Simulation summary

r²SCAN+rVV10//rev-vdW-DF2 gives SiH2Cl2* dissociation to SiHCl2* + H* on the (111) face of Si-terminated NiSi2 carrying 5.2 CH2CHCH2 per nm² (lateral cell area: 1.15 nm²) (remark: the same calculation in rev-vdW-DF2 missed its lab check on clean surfaces' barriers; the surface itself rearranges; the layer has a lower arrangement that the search missed; the barrier may be too high, as the path starts above the reactants' lowest state; the layer rearranges into a higher form than its reference, and a lower one may exist; the search may have missed a lower arrangement of the layer) an Ea from the adsorbed reactant of 1.72 eV and a transition-state energy relative to the separately adsorbed products of 2.03 eV.

PBEsol + Landauer transport predicts that C interstitial at the asymmetric Σ27 (1 -4 1)/(-11 -4 5) grain boundary in bcc W (θ = 35.4°) (number 26 of 77 candidate sites, most stable first, ranked by a machine-learned force field, solute areal density 0.78 nm⁻²) (remark: the same calculation in r2SCAN missed its lab check on pure metals' clean boundaries) has a ΔγGB (specific resistance change from the clean GB) of 0.082 fΩ m², a specific resistance of 1.45 fΩ m², an electron reflection coefficient R (mean), (1 -4 1) side incidence of 58.0 %, an electron reflection coefficient R (mean), (-11 -4 5) side incidence of 57.2 % and a Landauer conductance divided by cross-sectional area of 0.3980 ×10¹⁵ S/m².

HSE predicts that a pair made of a Ti-for-Hf substitution and an O self-interstitial in ferroelectric orthorhombic HfO2 (charge -1, spin 1/2, about C1 symmetry, nucleus: Hf with 7 O at 2.06 to 2.23 Å, 2.06 Å from the atom with the most spin) (remark: this charge is never the stable one; the electron may be partly the host's own; the isotropic part lacks core polarization) has an isotropic hyperfine coupling constant of ¹⁷⁷Hf of -10.2 MHz and a ¹⁷⁷Hf anisotropic hyperfine parameter b (A∥ = a + 2b) of -0.43 MHz.

harmonic transition-state theory on r²SCAN+rVV10//rev-vdW-DF2 predicts that the reaction SiH3I* → SiH2I* + H* on Sc/Si-terminated ScSi(010) (axes c < a < b) (remark: the same calculation in rev-vdW-DF2 missed its lab check on barriers; the path may rise further; the barrier may be far too high, as the path may not begin at the reactant's lowest pose; it probably has a faster way to split; only an estimate, as no saddle converged) has a log10 of the probability of reaction per surface impingement from the gas at 300 °C of 0.0.

r²SCAN ΔSCF predicts that a pair made of a Si vacancy and a F interstitial defect in 4H-SiC [P6_3mc] (4H polytype, charge -3, on the Si site with 4 C at 1.88 to 1.89 Å, atom: C with 3 Si at 1.76 to 1.77 Å, 2.5 Å from the defect) (remark: such values missed their lab check) has a ΔEB(C 1s) relative to the same site in the perfect lattice of -3.16 eV, a C 1s core-level binding energy shift relative to the average over C sites in the perfect crystal of -3.19 eV, an initial-state C 1s binding-energy shift with respect to the corresponding site in the pristine crystal of -2.96 eV and a final-state contribution to the C 1s core-level shift relative to the same site in the perfect crystal of -0.20 eV.

r²SCAN+rVV10 predicts that the ligand transfer F* + SiHCl(CH3)2 → Cl* + SiHF(CH3)2, which hands Cl to a top Al atom (originally bonded to 5 F) on α-AlF3(11-20) (1.39 nm² cell) (remark: the ligand ends on another atom) has a zero-point vibrational energy correction to the overall reaction energy, separated reactants to separated products of 0.00 eV.

HSE06 on r²SCAN geometries gives an In atom (neighbours O at 2.12, 2.13, 2.16 and 2.27 Å; H at 1.77 Å; nearest metal Ga at 3.17 Å; 1.77 Å from the defect) at an O vacancy holding two H (charge 0; as two H on metals; the missing O was bonded to 1 In, 1 Ga and 1 Zn; nearest metals Ga at 1.7 Å, Zn at 2.1 Å, In at 2.3 Å, Ga at 3.3 Å and Ga at 3.7 Å) in amorphous InGaZnO_x (In/Ga/Zn molar ratio 1/4/1) (remark: such values missed their lab check, which had only other elements; a learned potential made the glass) a ¹¹⁵In NMR quadrupolar coupling parameter C_Q of 336 MHz and a η (EFG) of 0.68.

r²SCAN+rVV10 predicts that AlN in the flat-layer P6_3/mmc-type hexagonal structure (planarity imposed), with Ca on 8.33% and Ti on 8.33% of cation sites (Al40Ca4Ti4N48 SQS supercell, one configuration, coherent with wurtzite (0001) at 0% biaxial strain) has an average Bader charge of Al of 2.52 e, an average Bader charge of Ca of 1.35 e, an average Bader charge of Ti of 2.05 e and an average Bader charge of N of -2.38 e.

RPBE//rev-vdW-DF2 gives the CH3* → CH2* + H* reaction on CH3-precovered (7.7 CH3/nm²) CoAl(110) with Al/Co termination (lateral cell area: 0.91 nm²) (remark: the program warned about an electronic state) an Ea from the adsorbed reactant of 0.57 eV.

r²SCAN predicts that Ga-doped wurtzite CdS (P6₃mc) with Ga on 2.78% of the Cd sites (5.5×10²⁰ cm⁻³) (ordered neutral dopants, r2SCAN+rVV10 lattice parameters of the pristine host, spin-orbit coupling neglected) (remark: the same calculation in HSE06 missed its lab check) has a computed host band gap change from the same number of free electrons alone (jellium countercharge, no dopant atoms) of -0.016 eV, an absorption-edge blueshift for the pristine host with as many added electrons and a uniform compensating background of 1.077 eV, an optical mass of the pristine host at the same free-electron density with compensating jellium of 0.375 m_0 and an unscreened plasma energy ħω_p of the undoped host at the same electron density in jellium of 1.43 eV.

ωB97X-D3(BJ) gives the gas-phase reaction Rh(hfac)(CO) + CH3OH → RhH(CH3O)(hfac)(CO) (hfac: hexafluoroacetylacetonate) a ΔS‡(298 K, 1 bar) relative to separated reactants on the singlet surface of -174.2 J/(mol K) and a ΔZPVE from the separated reactants to the singlet TS of -4.6 kJ mol⁻¹.

B3LYP-D4/C-PCM with no outer waters predicts that aqueous [Mn(C5H7O2)(H2O)4]²⁺ (octahedral, quintet, ligand bound by 2 carbonyl O; ligand, in any protonation state: acetylacetonate) has a Mn–O (ligand carbonyl) bond distance of 1.876 Å, a shortest bond distance between manganese and an aqua ligand of 2.018 Å and a length of the longest manganese–water bond of 2.221 Å.

r²SCAN+rVV10 predicts that the reaction Si-Si + H2S → Si-SH + H-Si of one molecule with one Si-Si bond in a-Si:H (10% H, H12Si108 cell) (min. found across such bonds) (remark: this method missed its lab check on reaction energies; a learned potential made the glass; some cells of the glass have a lower form; includes a settling of the glass itself) has a reaction energy ΔE referenced to the isolated molecule and the bare glass, negative if favorable of -1.95 eV.

r²SCAN+rVV10 gives the reaction N2H4 → NHNH2* + H* (dissociative adsorption) on Cu(100) clean surface (lateral cell area of 1.01 nm²) (remark: not checked against measurements) an adsorption energy of the reactant before it reacts (negative values mean binding) of -1.22 eV and a reaction energy relative to the separated reactants of -1.26 eV.

rev-vdW-DF2 predicts that SiH3N(CH3)2 on the Si-terminated (111) facet of TiSi2 (C54 structure) after preadsorption of 3.7 N(CH3)2 per nm² (lateral cell area: 1.36 nm²) (remark: this method missed its lab check on clean surfaces; an adsorbed state may be short-lived; it may split as it lands; it binds differently on the clean surface) has a shift in adsorption energy vs. the clean surface (positive if weaker) of 0.63 eV.

ωB97X-D3(BJ) predicts that the transition state of the gas-phase reaction Hf(CH3O)(MeCp)2(CH3) + Si(NH2)4 → Hf(CH3O)(MeCp)(CH3)(NH2) + Si(NH2)3(cyclo[C(CH3)CHCHCHCH]) (singlet path; second reactant: a molecular model of an amino group; surface modeled: silicon nitride) (remark: another of the model's groups binds in the highest saddle, which may lie too low) has a Si-C distance (forming bond) of 2.20 Å and a Mayer bond order (MBO) of the Si–C bond being formed of 0.62.